- diamond-cubic Ge in Fd-3m, S on Ge's site next to Sb on Ge's site, at the measured lattice, charge +1, C3v symmetry: RPBE mean distance from S to 3 Ge neighbours (for the defect's S, 64-site cell, one k-point) 2.402 Å